ordered Ta₀.₅Nb₀.₅Ir₅ [C2/m, #12]; r2SCAN+SOC (remark: doubtful: it includes the strain energy of another functional's geometry); heat of formation -0.43 eV per atom
PtAl₃ [P6₃/mmc, #194]; SevenNet-l3i5 (machine-learned potential); heat of formation -0.62 eV per atom
TaNb₅Mo₆ [Immm, #71]; SevenNet-0 (machine-learned potential); heat of formation -0.24 eV per atom
Fe₄Pd₃ [I4/mmm, #139]; MACE-MPA-0 (machine-learned potential); heat of formation -0.02 eV per atom
Sn₆S₂SeTe₃ [C2/m, #12]; r2SCAN; heat of formation -0.31 eV per atom
KGaOS [Pmm2, #25]; r2SCAN; heat of formation -1.39 eV per atom
AgBi₂F₈ [C2/m, #12]; r2SCAN; heat of formation -2.22 eV per atom
Ti3VC4 [Cmmm]; r2SCAN; heat of formation -0.94 eV per atom